[r2SCAN] 6H-perovskite Ba3ZnRu2O9: electron mass (in the ab plane) = 2.9 m_e, electron mass (along c) = 7.8 m_e
[r2SCAN + SOC] monoclinic Ca4Al2Si2O11 in C2, #5: valence spin splitting = 4 meV, conduction spin splitting = 0.00 meV
[r2SCAN] orthorhombic Ba4GaSn3 in Pmm2, #25: mean Bader charge (Ba) = 1.18 e, mean Bader charge (Ga) = -1.01 e, mean Bader charge (Sn) = -1.23 e
[r2SCAN] rhombohedral Ga2Sn3 in R-3c, #167: unscreened plasma energy of free electrons = 6.53 eV, least unscreened plasma energy over polarisations = 6.33 eV, lowest plasmon = 13.40 eV, plasmonic quality −ε1/ε2 at 633 nm = 1.3, sunlight absorbed by an opaque piece = 17 %, daylight through a 10 nm film = 10 %
[r2SCAN] orthorhombic Ag3Sn in Pmm2, #25: absorption of a small sphere in water (400 to 700 nm) = 16 μm²/μm³, absorption of a small sphere in water (700 to 1350 nm) = 3.2 μm²/μm³
[r2SCAN] tetragonal BaFeRhAs2 in I-4m2, #119: electrons per atom (filled shells, Ba 5p) = 6.0, band centre from the Fermi level (filled shells, Ba 5p) = -14.13 eV, electrons per atom (filled shells, Fe 3d) = 6.7, band centre from the Fermi level (filled shells, Fe 3d) = -3.03 eV, electrons per atom (filled shells, Rh 4d) = 8.4, band centre from the Fermi level (filled shells, Rh 4d) = -3.00 eV
[r2SCAN] tetragonal V2MoPt in P4/mmm, #123: states at the Fermi level = 0.88 per eV per atom
[r2SCAN] orthorhombic Ca12MgAg5 in Immm, #71: elastic constant (C11) = 42.3 GPa, elastic constant (C12) = 19.6 GPa, elastic constant (C13) = 22.0 GPa, elastic constant (C22) = 39.7 GPa, elastic constant (C23) = 16.6 GPa, elastic constant (C33) = 45.0 GPa
[r2SCAN+rVV10 shifted to the HSE06 gap] monoclinic C16H22N8O in C2, #5: onset of direct absorption at 1 per μm = 4.16 eV, calculated onset above band gap = 0.08 eV, onset of direct absorption at 10 per μm = 4.24 eV, direct absorption at 589 nm = 0.00 per μm, efficiency of an ideal solar cell 0.5 μm thick by direct absorption = 0.0 %
[r2SCAN] tetragonal SrMg2Ir2B in P4/mmm, #123: electrons per atom (filled shells, Ir 5d) = 8.3, band centre from the Fermi level (filled shells, Ir 5d) = -3.12 eV, electrons per atom (filled shells, B 2p) = 2.7, band centre from the Fermi level (filled shells, B 2p) = -4.21 eV
[r2SCAN] tetragonal Fe2NiAuN in P4/mmm, #123: elastic constant (C11) = 296 GPa, elastic constant (C12) = 121 GPa, elastic constant (C13) = 137 GPa, elastic constant (C33) = 331 GPa, elastic constant (C44) = 75.5 GPa, elastic constant (C66) = 74.3 GPa
[r2SCAN] tetragonal Mg4RhAu3 in P4/mmm, #123: elastic constant (C11) = 132 GPa, elastic constant (C12) = 86.9 GPa, elastic constant (C13) = 82.6 GPa, elastic constant (C33) = 133 GPa, elastic constant (C44) = 62.0 GPa, elastic constant (C66) = 63.0 GPa
[r2SCAN] tetragonal Zr6PdIn in I4/mmm, #139: permittivity at 633 nm (ε1) = -7.0, permittivity at 633 nm (ε2) = 24
[r2SCAN] monoclinic Er3CoSi3 in C2/m, #12: bulk modulus = 104 GPa
[r2SCAN] Na2Cr2USe6 in C2/m: electron mass (along b) = 0.78 m_e, electron mass (at 2° from a) = 0.83 m_e, electron mass (at 2° from the normal to the ab plane) = 5.0 m_e
[r2SCAN+rVV10] triclinic C18H20CuN4O6 in P-1, #2: mean spins with what they induce (Cu) = 1 μB